With DFT-PBE, we obtain for the (010) surface of GaAl4AsSb4 in P1 (4.3 Å film) a theoretical band gap of 1.46 eV.
Calculations on neutral fluorine at an interstitial site (F$_{i}$) in monoclinic ordered Al$_{0.5}$Ga$_{0.5}$B$_{2}$N$_{3}$ in Pm (24-atom supercell, elemental reference states) with DFT (LDA) (remark: doubtful: it includes the strain energy of another functional's geometry) yield a formation energy of 2.08 eV.
Calculations on a neutral Ta vacancy in Ta2NbN3 in R32 (24-atom cell) with HSEsol (remark: doubtful: the moment doesn't fit the electron count, so bands are partly filled on this k-mesh) yield a theoretical gap between filled and empty levels of 0.000 eV, a net spin moment of the cell of 0.748 μB and a largest spin moment on one atom of 0.114 μB.
Calculations on rhombohedral AlIn$_{2}$O$_{6}$Sc in R3 with DFT-PBEsol yield a static dielectric constant of 14.9.
Calculations on SiGe in P-6m2 with PET-MAD-S 1.6 (machine-learned potential) yield a formation energy of 0.02 eV per atom.
Calculations on the (100) surface of monoclinic gallia (11.9 Å slab) with PET-MAD-S 1.6 (machine-learned potential) yield a surface energy of 0.65 J/m².
Calculations on the (001) surface of rutile hafnium dioxide (8.1 Å slab) with HSE06@PBE yield an electron affinity of 1.70 eV. As measured, HfO2 (phase not stated) has an electron affinity of 2.7 eV.
Calculations on the (110) surface of cubic gallium(III) phosphide (7.7 Å slab) with DFT-PBEsol yield a mean distance to the nearest neighbour of 2.330 Å, a distance between the film's outermost nuclei of 6.213 Å and a shortest distance between two atoms of 2.317 Å.